We ran r2SCAN+rVV10 on the reaction HfCl4 → HfCl3* + Cl* at a full inhibitor layer of hexafluoroacetylacetone (enol) (bound by Hhfac → C5HO2F6* + ½ H2; 2.7 per nm²) on clean Cu(111) surface (1.48 nm² supercell) (remark: not checked against measurements; the inhibitors move aside, over an unknown barrier; the top may be a constrained point on the way into the layer) and found that its energy of the transition state with respect to the separated reactants is 0.19 eV and its inhibitor-induced shift in transition-state energy (inhibited minus uninhibited surface, each at its best site) is 1.30 eV.

When CH3NC(CH2)NCH3 adsorbed on Si-terminated CoSi2(111) precovered with 16.1 Si per nm² (1.12 nm² cell) is calculated with r2SCAN+rVV10//rev-vdW-DF2 (remark: the same calculation in rev-vdW-DF2 missed its lab check on clean surfaces), the formation energy E<sub>f</sub> with respect to gaseous CH<sub>4</sub>, NH<sub>3</sub> and H<sub>2</sub> is 4.38 eV and the ΔE<sub>ads</sub> relative to the clean surface (positive = weaker adsorption) is 0.38 eV.

When the reaction Si2H6(g) → SiH3* + SiH3* (dissociative adsorption) at the two atoms of one dimer (bare Si and bare Si) on Si(001)-(2×1):H with one Ga atom in the nearest like top-layer position not directly bonded to the reaction site, which is itself not part of the H coverage (hydrogen-free gallium atom, 2.36 nm² lateral cell) is calculated with rev-vdW-DF2//r2SCAN+rVV10 (remark: r2SCAN+rVV10 missed its lab check on barriers), the energy barrier measured from the adsorbed state is 0.62 eV, the E<sub>TS</sub> − E(separated reactants) is 0.07 eV, the barrier for the reverse reaction is 2.58 eV and the overall activation energy, largest rise from any state to a later one is 0.62 eV.

We ran r2SCAN+rVV10 on Ir_6 cluster on monolayer MoSe<sub>2</sub> (most stable 3D or vertical isomer) and found that its minimum Ir–Ir distance within the cluster is 2.35 Å, its shortest interatomic distance to Se in the surface is 2.33 Å, its q<sub>B</sub>(cluster) is 0.03 e, its μ<sub>spin</sub>(cluster), Hirshfeld is 3.8 Bohr magnetons and its E<sub>adh</sub>, frozen free-cluster reference (positive = bound) is 4.69 eV.

We ran r2SCAN+rVV10 on atomic O adsorbed on hydroxylated monoclinic HfO2(-111), with 2.3 terminal OH and 2.3 bridging OH per nm² (surface concentration 0.76E14 cm-2) and found that its shortest adsorbate–surface O–Hf distance is 2.12 Å and its shortest bond from adsorbed O to substrate O is 1.48 Å.

We ran TASK on r2SCAN geometries on SiGe (F-43m) with B replacing 3.7% of the Ge atoms (8.7×10²⁰ cm⁻³) (chemically ordered alloy, periodic neutral impurities, r2SCAN lattice of the undoped host, spin-orbit coupling neglected) (remark: not checked against measurements) and found that its impurity potential seen by holes 0.43 eV from E<sub>V</sub> at a crystal momentum transfer of 0.65 Å⁻¹ (rms matrix element × V<sub>cell</sub>) is 11 eV Å³.

When *Mo(HCl)(NH)Cl<sub>2</sub> → *Mo(NH)Cl<sub>2</sub> + *HCl on β-Mo<sub>2</sub>N(001) (Mo/N-terminated) is calculated with rev-vdW-DF2 (remark: this method missed its lab check), the activation barrier relative to the adsorbed reactant is 0.27 eV.

We ran r2SCAN+rVV10 on Gd-substituted rutile TiO<sub>2</sub> (16-f.u. supercell, 2 Gd_Ti, 1 oxygen vacancy) (most stable of the configurations tested, unstressed P1 structure, axes as in ideal rutile with a ≤ b) (remark: not checked against measurements; the rutile cell is partly reconstructed; the rutile cell can't hold a distortion that may lower it) and found that its cell length a is 4.636 Å, its lattice parameter b is 4.663 Å, its unit cell parameter c is 3.057 Å, its V<sub>f</sub>.u. is 32.99 Å³ and its largest departure of a unit-cell angle from 90° is 3.2 °.

When monoclinic (P21/c) ZrO2 with Mg on 3.12% of the cation sites and compensating vacancies on 1.56% of the O sites (clamped to the polar phase's (001) plane at -1% biaxial strain, in its own lowest orientation, one quasi-random Zr31MgO63 cell) is calculated with DFT (PBEsol) (remark: not checked against measurements), the energy referenced to the polar Pca21 film is -40.9 meV per formula unit.

When InP (F-43m) with Te on 6.25% of the P sites (1.2×10²¹ cm⁻³) (periodic array of neutral dopants, at the undoped r2SCAN+rVV10 lattice, no spin-orbit coupling) is calculated with LAK on r2SCAN geometries (remark: not checked against measurements), the root-mean-square matrix element for electron scattering by dopants, multiplied by the cell volume, at wavevector transfer 1.07 Å⁻¹ and 0.81 eV from the band edge is 16 eV Å³.

When the reaction Al(CH3CH(CH2)CH3)F2* → AlF2* + CH3CH(CH2)CH3* on Al/Co-terminated CoAl(110) is calculated with rev-vdW-DF2 (remark: this method missed its lab check; an earlier saddle may be higher; no saddle was found on the path), the ΔE<sub>max</sub> of the proposed path vs. adsorbed reactant is 0.12 eV and the maximum energy along the proposed reaction path, relative to the gas-phase reactant is -1.78 eV.

When initially unpassivated aluminum (110) surface with sulfur adsorbed to an areal density of 13.3 atoms/nm² (0.90 nm² surface cell) is calculated with r2SCAN+rVV10 (remark: a rebuilt layer, which a real surface needn't reach), the broken backbonds per supercell is 42.

When HCl on AlN(10-10) capped by one F per surface Al and one H per surface N (non-dissociative adsorption, θ = 1.08 nm⁻²) is calculated with r2SCAN+rVV10, the closest-contact distance between adsorbate Cl and surface H atoms not bonded to each other is 2.61 Å and the largest adsorption-induced change in Cl-H bond length is 0.011 Å.

When the gas-phase ion-pair formation e⁻ + GeH2(NHMe2) → GeH2⁻ + HNMe2⁺ + e⁻ is calculated with CCSD(T)//ωB97X-D3(BJ) (remark: not checked against measurements), the minimum energy thermochemically required for the reaction at 0 K is 8.45 eV.

We ran optB88-vdW//rev-vdW-DF2 on the dissociation of adsorbed AlCl4 into adsorbed AlCl3 and Cl on the Al/Ni-terminated NiAl(110) surface (remark: the same calculation in rev-vdW-DF2 missed its lab check) and found that its activation barrier relative to the adsorbed reactant is 0.84 eV.

When the gas-phase ion-pair formation e⁻ + Pd(PMe3) → Pd⁻ + PMe3⁺ + e⁻ is calculated with r2SCAN-D4//ωB97X-D3(BJ) (remark: not checked against measurements), the minimum energy thermochemically required for the reaction at 0 K is 9.21 eV.

We ran r2SCAN+rVV10 on Y-substituted rutile TiO<sub>2</sub> (8-f.u. supercell, 2 Y_Ti, 1 oxygen vacancy) (lowest-energy configuration found, (101) film coherently strained to SnO<sub>2</sub>, space group P1) (remark: not checked against measurements) and found that its Y effective coordination number is 5.9, its maximum displacement of yttrium atoms from their ideal sites is 0.16 Å and its maximum displacement of oxygen atoms from their ideal sites is 0.28 Å.

When the gas-phase reaction Al(CH3)ClF → AlCl + CH3F is calculated with PBE0-D3(BJ) (remark: the same calculation in ωB97M-V missed its lab check on main-group barriers), the activation enthalpy at 298 K (one step) is 426.9 kJ mol⁻¹ and the ΔS‡(298 K, 1 bar), single step is 6 J/(mol K).

We ran r2SCAN on r2SCAN+rVV10 geometries on a surface Mo atom (bonded to 10 Mo, and to F of the adsorbate; 0.1 Å above the adsorbate-free surface's top heavy atom; one of 3 alike) beside intact adsorbed SiF4 on clean Mo(110) surface (areal coverage of 0.89 per square nanometer) (remark: at best metastable, as a reacted form is lower) and found that its atoms-in-molecules (AIM) charge on Mo in the ground state is 0.22 e, its Bader charge on core-ionised Mo, counting the hole's positive charge is -0.22 e and its range of initial-state Mo 3d5/2 core-level shifts among like atoms (max − min) is 0.11 eV.

When Ti at the Ir(111)/α-quartz SiO<sub>2</sub>(0001) coincidence interface with O-terminated SiO<sub>2</sub> (areal solute density 1/0.83 nm⁻², commensurate 13:4 surface cells, θ = 13.9°, ε(SiO<sub>2</sub>) = -0.4%, -0.4%) is calculated with DFT (r2SCAN) (remark: not checked against measurements; an idealized interface, with no sites tried inside the SiO2; the partner has distorted; the fracture surfaces are metastable; the bare oxygen-rich face may have a lower form), the ΔE<sub>seg</sub> (free surface) for a solute moving from a bulk Ir substitutional site onto the Ir fracture surface, negative if bound is -0.60 eV.

We ran r2SCAN-D4//ωB97X-D3(BJ) on the gas-phase dissociation RuCp(allyl) → Ru(allyl) + Cp (remark: not checked against measurements) and found that its BDE(0 K) is 4.32 eV.

We ran rev-vdW-DF2 with HSE06 band edges on Sn on Mo's site in 3R-MoS2 (space group R3m) (with the pure elements as reservoirs) (remark: not checked against measurements) and found that its midgap formation energy is 4.95 eV and its energetically most favorable charge state, Fermi level halfway between VBM and CBM is -1 e.

We ran RPBE//r2SCAN+rVV10 on the reaction Al* + F* + Hhfac(g) → Al(hfac)* + HF(g) at a top Al atom (originally bonded to 5 F) on AlF<sub>3</sub> in amorphous form (1.39 nm² surface cell) (remark: not checked against measurements; one site of one small amorphous model) and found that its reaction energy of ligand uptake is 0.28 eV.

When clean, atomically flat FeB-type TiSi(010) surface (1×1 surface unit cell) is calculated with r2SCAN + Boltzmann transport (remark: this method missed its lab check on pure metals), the fraction of drift momentum lost in surface scattering, 1 - p (0 if specular) is 0.346, the resistivity increase due to surface scattering times film thickness, per surface, for thick films, averaged over the direction of current flow is 21.57 μΩ cm nm, the Δρ·d per surface, thick-film limit, I ∥ [001] is 27.08 μΩ cm nm, the Δρ·d per surface, thick-film limit, I ∥ [100] is 16.42 μΩ cm nm, the 1 - p, unrelaxed (0 for a specular surface) is 0.343 and the (ρ − ρ<sub>bulk</sub>)·d per surface of a thick film in the fully diffuse limit is 62.31 μΩ cm nm.

When Al<sub>0.67</sub>Sc<sub>0.33</sub>N with 8.33% cation-site B doping in the layered-hexagonal (h-BN-type) phase, layers held planar (in-plane lattice fixed to that of wurtzite (0001) at +2% biaxial strain, one Al<sub>28</sub>Sc<sub>16</sub>B<sub>4</sub>N<sub>48</sub> special quasirandom structure) is calculated with r2SCAN+rVV10, the mean Bader charge on Al atoms is 2.51 e, the mean Bader charge on Sc atoms is 1.87 e, the mean Bader charge on B atoms is 2.24 e and the mean Bader charge on N atoms is -2.27 e.

We ran rev-vdW-DF2//r2SCAN+rVV10 on the reaction MoCl5 → MoCl4* + Cl* at a full inhibitor layer of bis(dimethylamino)dimethylsilane (bound by SiMe2(NMe2)2 → SiC6H17N2* + ½ H2; 1.9 per nm²) on clean Ru(0001) surface (1.57 nm² supercell) (remark: not checked against measurements; the inhibitors move aside, over an unknown barrier) and found that its energy of the adsorbed products relative to the separated reactants is -4.02 eV.

We ran r2SCAN+rVV10 on one Xe atom in organosilicate glass (SiCOH) with CH3/Si = 1 (Si<sub>22</sub>C<sub>22</sub>O<sub>33</sub>H<sub>66</sub> model) (saddle-point configuration at one amorphous cell's bottleneck, nearest atom 1.53 Å from the bottleneck center in the gas-free matrix, minimum penetrant–matrix distance Xe–H 2.87 Å) (remark: the glass is a bond-switching model; what the saddle joins is unconfirmed; one of the path's saddles is unconfirmed, so the barrier may be too low; a lower path may be missing; the top is approximate, as no saddle converged) and found that its net Bader charge of the xenon atom is 0.04 e, its Δr<sub>max</sub> of the host atoms is 1.41 Å and its host strain energy is 0.50 eV.

When the reaction [CHO2]* + HfCl4 → Cl* + [CHO2]HfCl3 at a full inhibitor layer of HCOOH (bound by HCOOH + NH2* → CHO2* + NH3; 4.3 per nm²) on a-Si<sub>3</sub>N<sub>4</sub> with 4.3 NH<sub>2</sub>/nm² and 4.3 NH/nm² (surface cell area 1.16 nm², p = 10 Pa) is calculated with transition-state theory on r2SCAN+rVV10 (remark: not checked against measurements; its edge-sharing tetrahedra may be unusually reactive; one patch of a glass that a learned potential made; the slab has a lower form; with estimated vibrations), the log10 of the pre-exponential factor for the reaction from the adsorbed state in s⁻¹ at 250 °C is 11.8 and the log10 of the forward rate constant from the adsorbed state (s⁻¹) at 250 °C is -9.6.

We ran one-shot HSE06 on r2SCAN+rVV10 orbitals and geometries on a free-standing (100) film of 2 cation layers cut from body-centred tetragonal (P42/mnm) ZnO (indices based on a 5.5 × 5.5 × 3.3 Å unit cell, bare surfaces) (remark: not checked against measurements) and found that its specific surface energy (mean of both faces) is 0.6 J/m², its total energy with respect to the bulk wurtzite structure (space group P63mc) is 388.4 meV per cation and its energy of the crystal that it was cut from relative to the bulk wurtzite (P63mc) phase is 50.7 meV per cation.

We ran optB88-vdW//rev-vdW-DF2 on CH<sub>3</sub>NH* → CH<sub>2</sub>NH* + H* on Rh(111) (remark: not checked against measurements) and found that its ΔE<sub>rxn</sub> (species adsorbed separately) is -0.06 eV.

We ran transition-state theory on r2SCAN+rVV10 on the reaction Si-O + H2 → Si-H + H-O of one molecule with one Si-O bond in amorphous SiO<sub>2</sub> with one OH group per six Si atoms (Si<sub>36</sub>O<sub>75</sub>H<sub>6</sub> model) (attack on Si bonded to 4 O, cleaving one typical 1.62 Å bond to O that bridges 2 Si at 131°) (remark: not checked against measurements; the glass is a bond-switching model; no tunnelling or back reaction) and found that its common logarithm of the preexponential factor A in s⁻¹ (T = 900 °C, zero-point contribution included) is 12.2.

We ran ωB97X-D3(BJ) on the protonolysis channel of the gas-phase TaCl<sub>5</sub> + CH<sub>3</sub>CH(CH<sub>3</sub>)OH reaction leading to Ta(CH<sub>3</sub>CH(CH<sub>3</sub>)O)Cl<sub>4</sub> + HCl and found that its reaction entropy change ΔS at 298 K and a pressure of 1 bar is -14.9 J/(mol K) and its zero-point energy correction to the reaction enthalpy is -10.9 kJ mol⁻¹.